First-principles data

| crystal | symmetry | system | method | remark | result |
|---|---|---|---|---|---|
| PbBi2O6 | P-31m | on the lattice of CaBi2O6 | LDA | - | calculated smallest direct gap 0.913 eV |
| Co2 Hf3 Ta2 | C2/m | at 8 GPa | SOGGA11 | - | density of states within about 0.2 eV of the Fermi energy 0.768 states/eV per atom |
| As2 Cd1 La1 Li1 | P3m1 | (0001) biaxial strain, ε = +0.75% | PBEsol | - | hole conductivity effective mass (directional harmonic mean) 0.230 m_0; strain energy 0.889 meV/atom; mean biaxial stress (tension positive) 0.860 GPa |
| In2 Se1 | P-3m1 | - | optPBE-vdW | doubtful | Fermi velocity averaged over the Fermi surface 5.824 10⁵ m/s |
| F1 K1 O3 Si1 Sr1 | P-6m2 | in the unit cell of KSrCO3F | B3LYP | - | calculated smallest direct gap 4.813 eV |
| As6 Ge3 Mg4 P2 Si1 | P1 | [001] axis strained uniaxially by +0.75% | HSE06 | - | calculated smallest direct gap 1.883 eV |
| Ba1 Se6 | C2/c | - | vdW-DF2 | doubtful: the gap is so narrow that the bands may be crossed or inverted | calculated bandgap 0.13 eV |
| Ag5 Cr1 | Cmmm | parallel (FM) spin order | LDA | - | calculated bandgap 0.00 eV |
| Ni1 Si3 Zr2 | P63/mmc | - | SevenNet-0 (machine-learned potential) | - | bulk modulus B 171 GPa |
| Al8 Cu3 Ru1 | C222 | +3.6% biaxial strain parallel to (010), zero out-of-plane strain | r²SCAN | - | mean distance to the closest neighbouring atom 2.568 angstrom; minimum first-shell distance around Cu 2.539 angstrom; maximum first-shell Cu–neighbour separation r_max 2.699 angstrom |
| C13H10N4O5 | C2 | - | rVV10 | doubtful | hole conductivity effective mass (directional harmonic mean) 3.401 m_0 |
| C9H6FNO3Se | P-1 | - | r2SCAN+D3(BJ) | doubtful | hole conductivity effective mass (directional harmonic mean) 3.418 m_0 |
| As2 Cd2 O7 | P-1 | - | r²SCAN | - | effective mass of electrons 0.30 m_0 |
| MgZnTe2 | Pmn21 | - | PBEsol | - | calculated smallest direct gap 1.690 eV |
| Hf1 Mg1 Pt1 Zn1 | P4/nmm | - | r²SCAN | - | atomic volume 17.2 Å^3/atom |
| Ac2 H2 Se1 Te1 | P-3m1 | - | M06-SX | - | effective mass of electrons 0.29 m_0 |
| Bi2 Hf3 Ru1 Zr3 | P-62m | - | SevenNet-l3i5 (machine-learned potential) | without LO-TO splitting | highest optical phonon frequency at Γ 179 1/cm |
| Cd2 Hg1 Mg1 Te4 | P3m1 | ordering with P3m1 symmetry, 10% of pairs unlike | SevenNet-0 (machine-learned potential) | - | formation energy from the elements -0.51 eV per atom |
| Se5 Te1 Zr3 | R3 | (0001) biaxial strain, ε = -4.5% | rev-vdW-DF2 | - | density of states within about 0.2 eV of the Fermi energy 0.254 states/eV per atom; strain energy 39.86 meV/atom; mean biaxial stress (tension positive) -5.706 GPa |
| Ba4 Ge3 Si1 | Cm | - | SevenNet-l3i5 (machine-learned potential) | without LO-TO splitting | highest optical phonon frequency at Γ 222 1/cm |
| In3 S1 Se3 | R-3m | - | LDA | doubtful: it includes the strain energy of another functional's geometry | formation energy from the elements -0.47 eV per atom |
| Zn3InBiSe6 | R3 | - | SevenNet-0 (machine-learned potential) | - | bulk modulus B 29 GPa |
| Au2 Ga2 Lu1 Mg2 | R-3m | - | PET-OMat-S (machine-learned potential) | - | Hill-averaged shear modulus GH 32.57 GPa; VRH-averaged elastic modulus E 85.04 GPa; C11 142.4 GPa; C12 66.49 GPa; C13 51.30 GPa; C33 75.63 GPa |
| Al1 Sc1 Si2 | P-3m1 | - | r²SCAN | - | formation energy from the elements -0.37 eV per atom |